Simulation summary

With RPBE//rev-vdW-DF2, we obtain for the dissociation of adsorbed CH3NCH2 into adsorbed CH3N and CH2 on the Si-terminated CoSi2(111) surface an ETS − EIS, with the adsorbed reactant as initial state of 1.03 eV and a transition-state energy relative to the gas-phase reactant of 0.49 eV.
With optB88-vdW//rev-vdW-DF2, we obtain for COOH(ads) → CO2(ads) + H(ads) on the Mo(110) surface (remark: the same calculation in rev-vdW-DF2 missed its lab check) an ETS − EIS, with the adsorbed reactant as initial state of 0.73 eV.
Calculations on the reaction CCHCHCO* → CHCHC* + CO* on Ru(0001) with r2SCAN+rVV10//rev-vdW-DF2 (remark: the same calculation in rev-vdW-DF2 missed its lab check; the saddle is mainly another motion than the bond's breaking) yield an ETS − EIS, with the adsorbed reactant as initial state of 0.83 eV.
With r2SCAN+rVV10//rev-vdW-DF2, we obtain for the reaction Rh(EtCp)* → Rh(cyclo[C(CHCH3)CHCHCHCH])* + H* on Rh(111) precovered with 3.0 I per nm² (1.01 nm² cell) (remark: the same calculation in rev-vdW-DF2 missed its lab check on clean surfaces' barriers; the slab's lower magnetic state isn't used) an ETS − EIS, with the adsorbed reactant as initial state of 0.84 eV, an activation barrier for the back reaction starting from separately adsorbed products of 1.13 eV and a ΔEa,app (covered − clean), with gas-phase reference states of 0.19 eV.
With r2SCAN+rVV10//rev-vdW-DF2, we obtain for the reaction Al(hfac)(CH3)* → Al(hfac)* + CH3* on Al-terminated θ-CuAl2(001) (hfac: hexafluoroacetylacetonate) (remark: the same calculation in rev-vdW-DF2 missed its lab check) an ETS − EIS, with the adsorbed reactant as initial state of 1.37 eV.
With RPBE//rev-vdW-DF2, we obtain for the elementary step SiClCH3* + * → CH3* + SiCl* on Ir(111) an ETS − EIS, with the adsorbed reactant as initial state of 0.65 eV.
With r2SCAN+rVV10//rev-vdW-DF2, we obtain for the reaction Mo(NH3)Br4* → Mo(NH3)Br3* + Br* on Mo/N-terminated β-Mo2N(001) (remark: the same calculation in rev-vdW-DF2 missed its lab check; may include the slab's own magnetism; further bonds break past the saddle) an ETS − EIS, with the adsorbed reactant as initial state of 0.34 eV.
With optB88-vdW//rev-vdW-DF2, we obtain for the reaction Ti(N(CH3)2)2N* → Ti(N(CH3)2)N* + N(CH3)2* on N/Ti-terminated TiN(100) (remark: the same calculation in rev-vdW-DF2 missed its lab check) an ETS − EIS, with the adsorbed reactant as initial state of 1.91 eV.